Relaxed structures from a DFT study of the ligand transfer F* + Ga(CH3)3 → CH3* + GaF(CH3)2, which hands CH3 to a top Al atom (originally bonded to 6 F) on α-AlF3(01-12) at its sixfold site

They can include metastable forms and reference structures, such as a clean host or a free molecule. Learned potentials proposed many of the starting structures, and made any amorphous part.

A slab (Al48C3F144GaH9), relaxed in r2SCAN+rVV10 with the first 56 atoms held:
205
Lattice="13.872 0 0 0.5614 13.8607 0 0 0 27.5" pbc="T T F"
F 6.68 0.451 6
F 13.616 0.451 6.001
F 3.353 3.916 6
F 10.285 3.914 6.001
F 6.958 7.379 6.001
F 13.898 7.383 6
F 3.633 10.847 6
F 10.57 10.849 6
F 1.965 0.369 7.363
F 8.901 0.369 7.363
F 3.991 1.794 7.396
F 10.927 1.794 7.397
F 5.574 3.834 7.363
F 12.509 3.834 7.362
F 0.663 5.26 7.395
F 7.6 5.259 7.396
F 2.246 7.3 7.363
F 9.181 7.299 7.362
F 4.272 8.725 7.396
F 11.207 8.725 7.395
F 5.854 10.765 7.363
F 12.791 10.765 7.363
F 0.944 12.19 7.396
F 7.88 12.19 7.396
Al 0.153 0.141 7.579
Al 7.089 0.141 7.579
Al 3.762 3.606 7.579
Al 10.697 3.606 7.58
Al 0.434 7.072 7.579
Al 7.37 7.071 7.579
Al 4.042 10.536 7.579
Al 10.978 10.537 7.579
Al 3.605 0.18 7.966
Al 10.541 0.18 7.967
Al 0.277 3.646 7.966
Al 7.214 3.645 7.967
Al 3.886 7.111 7.966
Al 10.822 7.111 7.965
Al 0.559 10.576 7.966
Al 7.494 10.576 7.966
F 6.93 1.913 8.076
F 13.866 1.913 8.076
F 2.002 3.298 8.083
F 8.938 3.297 8.086
F 3.603 5.378 8.076
F 10.539 5.378 8.075
F 5.611 6.763 8.085
F 12.546 6.763 8.082
F 7.211 8.843 8.075
F 14.147 8.843 8.077
F 2.283 10.227 8.084
F 9.219 10.228 8.083
F 3.883 12.308 8.076
F 10.819 12.308 8.077
F 5.891 13.693 8.084
F 12.827 13.693 8.084
F 4.138 3.344 9.425
F 11.081 3.337 9.421
F 0.81 6.805 9.423
F 7.748 6.801 9.417
F 4.417 10.269 9.423
F 11.361 10.261 9.418
F 1.099 13.732 9.415
F 8.007 13.762 9.475
F 3.317 0.609 9.618
F 10.229 0.613 9.609
F 6.9 4.048 9.619
F 13.832 4.074 9.613
F 3.567 7.535 9.614
F 10.508 7.533 9.615
F 7.18 10.992 9.614
F 14.116 11.001 9.615
F 12.401 0.602 10.851
F 0.667 2.021 10.876
F 2.124 4.071 10.873
F 9.068 4.058 10.867
F 4.269 5.486 10.883
F 11.209 5.477 10.885
F 5.731 7.533 10.876
F 12.671 7.526 10.877
F 0.945 8.949 10.883
F 7.884 8.937 10.865
F 2.408 10.996 10.881
F 9.35 10.98 10.873
F 4.556 12.412 10.883
F 11.514 12.405 10.863
F 5.469 0.603 10.969
F 7.607 2.009 10.961
Al 0.276 0.279 11.127
Al 3.878 3.745 11.142
Al 10.814 3.736 11.134
Al 0.551 7.209 11.138
Al 7.485 7.206 11.132
Al 4.164 10.675 11.139
Al 11.099 10.67 11.129
Al 7.222 0.266 11.257
Al 10.69 0.275 11.327
Al 0.415 3.75 11.345
Al 10.957 7.208 11.348
Al 0.696 10.679 11.349
Al 7.633 10.663 11.348
Al 3.748 0.285 11.358
Al 7.35 3.743 11.356
Al 4.02 7.214 11.35
F 10.444 2.036 11.618
F 3.48 2.052 11.613
F 5.591 3.434 11.622
F 12.534 3.423 11.611
F 7.095 5.514 11.592
F 14.034 5.512 11.617
F 2.264 6.89 11.614
F 9.205 6.885 11.61
F 3.766 8.976 11.612
F 10.716 8.971 11.617
F 5.875 10.338 11.609
F 12.816 10.35 11.613
F 7.387 12.406 11.629
F 14.316 12.442 11.613
F 2.545 13.819 11.594
F 9.528 13.783 11.615
F 13.834 0.746 12.866
F 3.552 4.218 12.876
F 10.505 4.19 12.877
F 7.177 7.662 12.871
F 14.11 7.677 12.877
F 3.854 11.134 12.878
F 10.795 11.149 12.863
F 11.147 0.012 13.041
F 7.011 0.644 13.005
F 4.072 0.008 13.073
F 0.802 3.478 13.068
F 7.762 3.556 13.065
F 4.401 6.942 13.072
F 11.35 6.925 13.067
F 8.016 10.33 13.058
F 1.082 10.407 13.072
F 8.181 12.456 14.329
F 2.111 0.659 14.425
F 9.155 0.678 14.388
F 4.253 2.168 14.43
F 12.655 4.121 14.395
F 5.706 4.172 14.412
F 0.93 5.617 14.423
F 2.387 7.577 14.429
F 9.338 7.577 14.401
F 4.532 9.076 14.408
F 11.508 9.069 14.376
F 12.944 11.042 14.418
F 1.226 12.543 14.41
Al 0.386 0.422 14.507
F 11.239 2.152 14.515
Al 3.973 3.898 14.523
Al 10.914 3.899 14.525
F 7.887 5.626 14.456
Al 0.647 7.355 14.525
Al 7.589 7.354 14.52
Al 4.256 10.816 14.528
Al 11.206 10.799 14.501
F 6 11.019 14.459
Al 7.37 0.349 14.821
Al 10.848 0.386 14.83
Al 3.883 0.401 14.908
Al 0.545 3.869 14.902
Al 7.468 3.869 14.894
Al 4.156 7.335 14.913
Al 11.095 7.339 14.898
Al 0.837 10.798 14.909
Al 7.783 10.791 14.884
F 5.612 0.044 15.028
F 7.115 2.135 15.002
F 12.631 0.079 15.092
F 0.225 2.065 15.118
F 2.339 3.572 15.103
F 9.299 3.556 15.111
F 3.825 5.542 15.14
F 10.788 5.54 15.141
F 5.956 7.03 15.091
F 12.894 7.026 15.102
F 0.512 9.001 15.136
F 7.469 8.987 15.136
F 2.624 10.475 15.103
F 9.601 10.459 15.094
F 4.09 12.451 15.135
F 11.077 12.463 15.103
F 10.672 0.705 16.537
F 3.572 0.808 16.496
F 0.223 4.264 16.488
F 7.216 4.254 16.5
F 3.873 7.758 16.498
F 10.809 7.782 16.477
F 0.527 11.229 16.491
F 7.555 11.159 16.498
H 9.091 13.095 16.599
C 7.881 0.097 16.767
H 8.322 1.077 16.948
H 7.62 13.717 17.435
H 10.247 11.271 17.669
H 11.922 11.9 17.73
C 10.932 11.939 18.193
Ga 10.276 13.768 18.181
H 9.454 2.34 18.826
H 11.033 11.577 19.216
C 9.661 1.424 19.378
H 10.61 1.531 19.904
H 8.872 1.287 20.12

A slab (Al48C3F144GaH9), relaxed in r2SCAN+rVV10 with the first 56 atoms held:
205
Lattice="13.872 0 0 0.5614 13.8607 0 0 0 27.5" pbc="T T F"
F 6.68 0.451 6
F 13.616 0.451 6.001
F 3.353 3.916 6
F 10.285 3.914 6.001
F 6.958 7.379 6.001
F 13.898 7.383 6
F 3.633 10.847 6
F 10.57 10.849 6
F 1.965 0.369 7.363
F 8.901 0.369 7.363
F 3.991 1.794 7.396
F 10.927 1.794 7.397
F 5.574 3.834 7.363
F 12.509 3.834 7.362
F 0.663 5.26 7.395
F 7.6 5.259 7.396
F 2.246 7.3 7.363
F 9.181 7.299 7.362
F 4.272 8.725 7.396
F 11.207 8.725 7.395
F 5.854 10.765 7.363
F 12.791 10.765 7.363
F 0.944 12.19 7.396
F 7.88 12.19 7.396
Al 0.153 0.141 7.579
Al 7.089 0.141 7.579
Al 3.762 3.606 7.579
Al 10.697 3.606 7.58
Al 0.434 7.072 7.579
Al 7.37 7.071 7.579
Al 4.042 10.536 7.579
Al 10.978 10.537 7.579
Al 3.605 0.18 7.966
Al 10.541 0.18 7.967
Al 0.277 3.646 7.966
Al 7.214 3.645 7.967
Al 3.886 7.111 7.966
Al 10.822 7.111 7.965
Al 0.559 10.576 7.966
Al 7.494 10.576 7.966
F 6.93 1.913 8.076
F 13.866 1.913 8.076
F 2.002 3.298 8.083
F 8.938 3.297 8.086
F 3.603 5.378 8.076
F 10.539 5.378 8.075
F 5.611 6.763 8.085
F 12.546 6.763 8.082
F 7.211 8.843 8.075
F 14.147 8.843 8.077
F 2.283 10.227 8.084
F 9.219 10.228 8.083
F 3.883 12.308 8.076
F 10.819 12.308 8.077
F 5.891 13.693 8.084
F 12.827 13.693 8.084
F 4.144 3.336 9.421
F 11.074 3.344 9.425
F 0.811 6.801 9.417
F 7.747 6.805 9.424
F 4.425 10.261 9.418
F 11.352 10.269 9.423
F 8.035 13.732 9.415
F 1.071 13.762 9.475
F 3.293 0.613 9.609
F 10.252 0.608 9.619
F 13.836 4.048 9.619
F 6.897 4.074 9.614
F 3.572 7.533 9.615
F 10.504 7.535 9.614
F 7.18 11 9.615
F 14.116 10.992 9.615
F 5.466 0.602 10.851
F 7.603 2.021 10.877
F 2.132 4.058 10.867
F 9.061 4.071 10.875
F 4.273 5.477 10.885
F 11.205 5.486 10.884
F 5.735 7.526 10.877
F 12.667 7.533 10.876
F 0.947 8.936 10.866
F 7.881 8.948 10.884
F 2.414 10.979 10.873
F 9.344 10.996 10.881
F 4.578 12.405 10.862
F 11.492 12.412 10.883
F 12.405 0.603 10.969
F 0.672 2.009 10.962
Al 7.212 0.279 11.127
Al 3.878 3.736 11.134
Al 10.814 3.745 11.143
Al 0.549 7.205 11.132
Al 7.487 7.209 11.139
Al 4.163 10.67 11.129
Al 11.1 10.675 11.139
Al 0.286 0.266 11.257
Al 3.754 0.274 11.327
Al 7.351 3.749 11.347
Al 4.02 7.207 11.348
Al 10.956 7.214 11.35
Al 0.696 10.663 11.349
Al 7.632 10.679 11.349
Al 10.684 0.285 11.358
Al 0.414 3.743 11.356
F 3.508 2.036 11.618
F 10.416 2.052 11.613
F 5.598 3.423 11.611
F 12.527 3.433 11.622
F 7.099 5.512 11.618
F 14.031 5.513 11.591
F 2.268 6.885 11.61
F 9.2 6.891 11.615
F 3.78 8.971 11.617
F 10.702 8.976 11.612
F 5.88 10.349 11.613
F 12.81 10.338 11.61
F 7.38 12.442 11.613
F 14.322 12.406 11.629
F 2.592 13.783 11.615
F 9.481 13.819 11.595
F 6.898 0.746 12.866
F 3.57 4.19 12.877
F 10.491 4.217 12.877
F 7.173 7.677 12.878
F 14.113 7.659 12.872
F 3.858 11.148 12.864
F 10.789 11.135 12.878
F 4.211 0.01 13.041
F 0.074 0.642 13.004
F 11.008 0.007 13.073
F 7.738 3.478 13.069
F 0.826 3.558 13.065
F 4.414 6.925 13.068
F 11.338 6.942 13.072
F 1.079 10.329 13.059
F 8.017 10.407 13.073
F 1.244 12.455 14.328
F 2.219 0.677 14.387
F 9.047 0.658 14.424
F 11.189 2.168 14.43
F 5.72 4.12 14.397
F 12.643 4.172 14.42
F 7.866 5.617 14.425
F 2.401 7.576 14.401
F 9.322 7.577 14.424
F 4.57 9.068 14.378
F 11.467 9.077 14.406
F 6.007 11.04 14.418
F 8.162 12.543 14.409
Al 7.323 0.421 14.507
F 4.305 2.151 14.511
Al 3.979 3.897 14.524
Al 10.909 3.898 14.525
F 0.949 5.625 14.465
Al 0.652 7.353 14.522
Al 7.583 7.355 14.525
Al 4.268 10.799 14.502
Al 11.191 10.816 14.528
F 12.935 11.018 14.458
Al 0.434 0.347 14.819
Al 3.912 0.386 14.829
Al 10.819 0.401 14.908
Al 0.534 3.865 14.897
Al 7.481 3.868 14.905
Al 4.158 7.337 14.898
Al 11.091 7.336 14.911
Al 0.846 10.79 14.884
Al 7.772 10.798 14.909
F 12.548 0.043 15.029
F 0.178 2.132 14.999
F 5.695 0.078 15.091
F 7.162 2.064 15.119
F 2.365 3.552 15.11
F 9.275 3.572 15.104
F 3.851 5.538 15.139
F 10.759 5.544 15.139
F 5.958 7.025 15.102
F 12.89 7.031 15.092
F 0.532 8.987 15.138
F 7.449 9.001 15.137
F 2.664 10.459 15.096
F 9.559 10.476 15.105
F 4.14 12.463 15.104
F 11.026 12.451 15.135
F 3.737 0.709 16.535
F 10.507 0.808 16.496
F 0.29 4.238 16.507
F 7.158 4.26 16.491
F 3.873 7.778 16.478
F 10.806 7.764 16.495
F 0.616 11.16 16.498
F 7.459 11.231 16.49
H 2.165 13.1 16.593
C 0.947 0.095 16.766
H 1.38 1.079 16.947
H 0.689 13.707 17.434
H 3.306 11.275 17.695
H 4.979 11.908 17.726
C 3.997 11.95 18.203
Ga 3.337 13.777 18.183
H 2.479 2.348 18.824
H 4.115 11.597 19.228
C 2.728 1.439 19.373
H 3.693 1.571 19.861
H 1.972 1.288 20.145

A slab (Al48C3F144GaH9), relaxed in r2SCAN+rVV10 with the first 56 atoms held:
205
Lattice="13.872 0 0 0.5614 13.8607 0 0 0 27.5" pbc="T T F"
F 6.68 0.451 6
F 13.616 0.451 6.001
F 3.353 3.916 6
F 10.285 3.914 6.001
F 6.958 7.379 6.001
F 13.898 7.383 6
F 3.633 10.847 6
F 10.57 10.849 6
F 1.965 0.369 7.363
F 8.901 0.369 7.363
F 3.991 1.794 7.396
F 10.927 1.794 7.397
F 5.574 3.834 7.363
F 12.509 3.834 7.362
F 0.663 5.26 7.395
F 7.6 5.259 7.396
F 2.246 7.3 7.363
F 9.181 7.299 7.362
F 4.272 8.725 7.396
F 11.207 8.725 7.395
F 5.854 10.765 7.363
F 12.791 10.765 7.363
F 0.944 12.19 7.396
F 7.88 12.19 7.396
Al 0.153 0.141 7.579
Al 7.089 0.141 7.579
Al 3.762 3.606 7.579
Al 10.697 3.606 7.58
Al 0.434 7.072 7.579
Al 7.37 7.071 7.579
Al 4.042 10.536 7.579
Al 10.978 10.537 7.579
Al 3.605 0.18 7.966
Al 10.541 0.18 7.967
Al 0.277 3.646 7.966
Al 7.214 3.645 7.967
Al 3.886 7.111 7.966
Al 10.822 7.111 7.965
Al 0.559 10.576 7.966
Al 7.494 10.576 7.966
F 6.93 1.913 8.076
F 13.866 1.913 8.076
F 2.002 3.298 8.083
F 8.938 3.297 8.086
F 3.603 5.378 8.076
F 10.539 5.378 8.075
F 5.611 6.763 8.085
F 12.546 6.763 8.082
F 7.211 8.843 8.075
F 14.147 8.843 8.077
F 2.283 10.227 8.084
F 9.219 10.228 8.083
F 3.883 12.308 8.076
F 10.819 12.308 8.077
F 5.891 13.693 8.084
F 12.827 13.693 8.084
F 4.137 3.339 9.424
F 11.074 3.347 9.42
F 0.812 6.797 9.419
F 7.747 6.807 9.426
F 4.427 10.268 9.421
F 11.346 10.286 9.444
F 1.083 13.738 9.435
F 8.023 13.739 9.424
F 3.302 0.602 9.618
F 10.228 0.598 9.611
F 6.894 4.073 9.614
F 13.831 4.06 9.615
F 3.576 7.533 9.616
F 10.511 7.519 9.618
F 7.198 11.002 9.618
F 14.124 11 9.613
F 5.456 0.606 10.895
F 12.394 0.597 10.909
F 0.663 2.006 10.897
F 7.597 2.023 10.881
F 2.123 4.055 10.873
F 9.057 4.08 10.876
F 4.272 5.478 10.885
F 11.213 5.478 10.902
F 5.739 7.53 10.883
F 12.674 7.517 10.881
F 0.96 8.934 10.871
F 7.892 8.949 10.885
F 2.42 10.989 10.872
F 9.357 11.002 10.923
F 4.572 12.411 10.885
F 11.493 12.412 10.939
Al 7.204 0.281 11.141
Al 3.873 3.738 11.141
Al 10.808 3.746 11.136
Al 0.554 7.198 11.135
Al 7.492 7.212 11.144
Al 4.171 10.67 11.138
Al 0.277 0.265 11.168
Al 11.109 10.663 11.189
Al 10.668 0.292 11.333
Al 0.409 3.735 11.348
Al 7.344 3.753 11.348
Al 0.707 10.664 11.342
Al 3.744 0.276 11.36
Al 4.025 7.207 11.353
Al 10.96 7.206 11.363
Al 7.64 10.68 11.357
F 3.488 2.04 11.618
F 10.404 2.057 11.579
F 5.591 3.423 11.612
F 12.524 3.415 11.61
F 7.093 5.514 11.616
F 14.038 5.499 11.608
F 2.272 6.879 11.61
F 9.205 6.879 11.618
F 3.778 8.971 11.616
F 10.708 8.956 11.613
F 5.886 10.346 11.606
F 12.836 10.325 11.602
F 7.375 12.445 11.617
F 14.323 12.422 11.62
F 2.563 13.796 11.605
F 9.477 13.823 11.601
F 0.032 0.698 12.915
F 6.921 0.753 12.885
F 3.554 4.197 12.88
F 10.491 4.174 12.887
F 7.191 7.683 12.883
F 14.116 7.652 12.869
F 10.852 11.037 12.939
F 3.875 11.139 12.873
F 4.119 0.018 13.088
F 10.999 0.129 13.053
F 0.8 3.468 13.064
F 7.731 3.479 13.067
F 4.416 6.925 13.07
F 11.338 6.939 13.09
F 1.117 10.378 13.053
F 8.011 10.411 13.077
F 5.702 4.115 14.392
F 12.637 4.103 14.375
F 0.941 5.585 14.405
F 7.867 5.62 14.399
F 2.401 7.544 14.412
F 4.58 9.062 14.39
F 6.021 11.042 14.44
F 12.989 11.052 14.4
F 1.249 12.501 14.443
F 8.171 12.565 14.403
Al 7.287 0.432 14.542
F 2.117 0.63 14.494
F 4.253 2.143 14.455
Al 3.96 3.879 14.532
Al 10.896 3.902 14.543
Al 0.656 7.317 14.514
Al 7.592 7.36 14.535
F 9.337 7.573 14.466
F 11.53 9.053 14.484
Al 4.284 10.799 14.519
Al 0.377 0.377 14.612
F 9.029 0.718 14.571
F 11.17 2.161 14.598
Al 11.242 10.793 14.659
F 12.559 0.037 14.938
Al 3.873 0.386 14.947
Al 10.798 0.389 14.875
Al 0.527 3.847 14.893
Al 7.456 3.885 14.9
Al 4.167 7.325 14.908
Al 11.11 7.332 14.949
Al 0.869 10.749 14.882
Al 7.791 10.804 14.91
F 10.967 12.509 14.928
F 5.675 0.075 15.108
F 0.193 2.061 15.096
F 7.119 2.088 15.126
F 2.33 3.55 15.104
F 9.256 3.581 15.102
F 3.844 5.523 15.143
F 5.965 7.016 15.103
F 12.909 6.983 15.107
F 0.522 8.961 15.095
F 7.449 9.003 15.142
F 2.665 10.436 15.067
F 9.562 10.454 15.083
F 4.131 12.439 15.139
F 10.782 5.53 15.157
F 3.632 0.783 16.542
F 0.203 4.257 16.473
F 7.162 4.305 16.482
F 10.83 7.708 16.544
F 3.874 7.764 16.483
H 12.271 11.029 16.482
F 0.645 11.064 16.502
F 7.53 11.25 16.493
F 10.683 0.55 16.573
H 0.774 13.302 16.733
H 10.586 11.467 17.122
H 13.472 1.078 17.277
C 11.652 11.367 17.328
C 13.592 0.022 17.527
Ga 12.373 13.121 18.006
H 11.765 10.578 18.073
H 0.97 13.836 18.373
H 10.435 13.579 19.612
C 11.505 13.791 19.623
H 11.084 1.007 19.726
H 11.928 13.314 20.51

A slab (Al48CF143H3), relaxed in r2SCAN+rVV10 with the first 56 atoms held:
195
Lattice="13.872 0 0 0.5614 13.8607 0 0 0 27.5" pbc="T T F"
F 6.68 0.451 6
F 13.616 0.451 6.001
F 3.353 3.916 6
F 10.285 3.914 6.001
F 6.958 7.379 6.001
F 13.898 7.383 6
F 3.633 10.847 6
F 10.57 10.849 6
F 1.965 0.369 7.363
F 8.901 0.369 7.363
F 3.991 1.794 7.396
F 10.927 1.794 7.397
F 5.574 3.834 7.363
F 12.509 3.834 7.362
F 0.663 5.26 7.395
F 7.6 5.259 7.396
F 2.246 7.3 7.363
F 9.181 7.299 7.362
F 4.272 8.725 7.396
F 11.207 8.725 7.395
F 5.854 10.765 7.363
F 12.791 10.765 7.363
F 0.944 12.19 7.396
F 7.88 12.19 7.396
Al 0.153 0.141 7.579
Al 7.089 0.141 7.579
Al 3.762 3.606 7.579
Al 10.697 3.606 7.58
Al 0.434 7.072 7.579
Al 7.37 7.071 7.579
Al 4.042 10.536 7.579
Al 10.978 10.537 7.579
Al 3.605 0.18 7.966
Al 10.541 0.18 7.967
Al 0.277 3.646 7.966
Al 7.214 3.645 7.967
Al 3.886 7.111 7.966
Al 10.822 7.111 7.965
Al 0.559 10.576 7.966
Al 7.494 10.576 7.966
F 6.93 1.913 8.076
F 13.866 1.913 8.076
F 2.002 3.298 8.083
F 8.938 3.297 8.086
F 3.603 5.378 8.076
F 10.539 5.378 8.075
F 5.611 6.763 8.085
F 12.546 6.763 8.082
F 7.211 8.843 8.075
F 14.147 8.843 8.077
F 2.283 10.227 8.084
F 9.219 10.228 8.083
F 3.883 12.308 8.076
F 10.819 12.308 8.077
F 5.891 13.693 8.084
F 12.827 13.693 8.084
F 4.14 3.339 9.424
F 11.077 3.339 9.422
F 0.812 6.803 9.423
F 7.748 6.804 9.424
F 4.421 10.269 9.424
F 11.357 10.27 9.423
F 1.093 13.734 9.423
F 8.029 13.734 9.422
F 3.295 0.603 9.616
F 10.239 0.594 9.623
F 6.9 4.07 9.615
F 13.838 4.07 9.615
F 3.575 7.533 9.616
F 10.51 7.534 9.615
F 7.182 10.998 9.615
F 14.12 10.998 9.616
F 5.459 0.596 10.877
F 12.395 0.595 10.89
F 0.67 2.015 10.879
F 7.604 2.016 10.88
F 2.131 4.062 10.878
F 9.065 4.063 10.876
F 4.277 5.48 10.883
F 11.213 5.48 10.879
F 5.739 7.527 10.88
F 12.675 7.526 10.88
F 0.95 8.943 10.88
F 7.884 8.944 10.882
F 2.413 10.991 10.878
F 9.347 10.99 10.878
F 4.559 12.41 10.884
F 11.496 12.41 10.895
Al 0.274 0.275 11.14
Al 7.212 0.275 11.138
Al 3.882 3.74 11.141
Al 10.818 3.74 11.138
Al 0.555 7.205 11.141
Al 7.491 7.206 11.141
Al 4.164 10.671 11.141
Al 11.1 10.672 11.141
Al 0.417 3.743 11.35
Al 7.353 3.744 11.35
Al 3.746 0.278 11.352
Al 10.684 0.278 11.379
Al 4.026 7.209 11.352
Al 10.962 7.208 11.351
Al 0.699 10.672 11.351
Al 7.634 10.674 11.35
F 3.496 2.042 11.615
F 10.429 2.046 11.615
F 5.599 3.421 11.612
F 12.536 3.421 11.611
F 7.103 5.507 11.615
F 14.041 5.507 11.615
F 2.272 6.885 11.612
F 9.208 6.885 11.611
F 3.776 8.972 11.616
F 10.713 8.971 11.613
F 5.88 10.35 11.611
F 12.818 10.347 11.61
F 7.384 12.437 11.613
F 14.324 12.435 11.615
F 2.555 13.815 11.61
F 9.486 13.816 11.615
F 6.901 0.743 12.873
F 13.85 0.743 12.874
F 3.575 4.204 12.879
F 10.509 4.213 12.872
F 7.184 7.668 12.88
F 14.12 7.668 12.879
F 3.86 11.135 12.88
F 10.79 11.128 12.875
F 4.136 0.007 13.072
F 11.06 0.018 13.097
F 0.813 3.474 13.068
F 7.741 3.475 13.069
F 4.417 6.935 13.071
F 11.35 6.934 13.07
F 1.096 10.389 13.066
F 8.018 10.393 13.068
F 2.127 0.63 14.431
F 4.267 2.142 14.412
F 11.213 2.154 14.429
F 5.726 4.097 14.425
F 12.669 4.11 14.4
F 0.943 5.607 14.425
F 7.868 5.606 14.424
F 2.401 7.562 14.412
F 9.335 7.555 14.421
F 4.545 9.07 14.41
F 11.488 9.064 14.411
F 6.01 11.019 14.434
F 12.952 11.014 14.401
F 1.241 12.528 14.384
F 8.148 12.528 14.391
Al 0.385 0.405 14.519
Al 7.312 0.406 14.518
F 9.049 0.617 14.453
Al 3.983 3.878 14.528
Al 10.926 3.883 14.516
Al 0.658 7.345 14.528
Al 7.591 7.344 14.53
Al 4.266 10.808 14.529
Al 11.207 10.801 14.521
Al 3.89 0.395 14.917
Al 0.554 3.857 14.909
Al 7.49 3.856 14.911
Al 4.162 7.326 14.912
Al 11.101 7.324 14.913
Al 0.841 10.793 14.903
Al 7.78 10.788 14.911
Al 10.821 0.406 15.021
F 5.688 0.084 15.098
F 12.648 0.063 15.101
F 0.249 2.056 15.119
F 7.182 2.056 15.122
F 2.355 3.555 15.101
F 9.294 3.561 15.089
F 3.857 5.525 15.131
F 10.798 5.524 15.133
F 5.962 7.023 15.101
F 12.902 7.02 15.098
F 0.536 8.991 15.136
F 7.468 8.989 15.138
F 2.64 10.484 15.102
F 9.575 10.471 15.084
F 11.084 12.428 15.147
F 4.143 12.455 15.133
F 3.614 0.821 16.499
F 0.246 4.26 16.493
F 7.209 4.252 16.501
F 3.864 7.745 16.492
F 10.809 7.743 16.494
F 0.543 11.235 16.478
F 7.512 11.224 16.492
C 10.547 0.89 16.887
H 9.664 1.516 17.055
H 11.397 1.451 17.289
H 10.435 0.02 17.54
